First-principles data

Task: estimate the r²SCAN result for In3Ag4MgSr2 [P-4m2].
Answer: product of resistivity and electron mean free path along the least favourable axis 27.8 ×10⁻¹⁶ Ω m²